First-principles data

Sc2 Sn1 Te4 (C2/m, No. 12) | r2SCAN+rVV10 | RMS atomic displacement (Sc, a axis, 298 K): 0.120 angstrom | root-mean-square displacement of scandium atoms along b at 298 K: 0.109 angstrom | r.m.s. amplitude of thermal vibration of Sc along the c-axis at T = 298 K: 0.107 angstrom | RMS atomic displacement (Sn, a axis, 298 K): 0.136 angstrom | root-mean-square displacement of tin atoms along b at 298 K: 0.125 angstrom | r.m.s. amplitude of thermal vibration of Sn along the c-axis at T = 298 K: 0.144 angstrom
monoclinic Dy$_2$O$_3$ (C2/m, No. 12) | r²SCAN | dysprosium phonon band centre: 143 cm^-1 | oxygen phonon band centre: 405 cm^-1